First-principles data

crystal & case & theory & remark & harmonic frequency [cm-1] \\
\hline
AlN(10-10), with one NH2 on each top Al and one H on each top N & band of the antisymmetric N-H stretch of NH2 bonded to Al (one mode per cell) at the reacting site after the step N-H* + Hf(NEtMe)4 → N-Hf(NEtMe)3* + HNEtMe, 0.9 nm² cell & rev-vdW-DF2 & the product may have lower forms & 3471 \\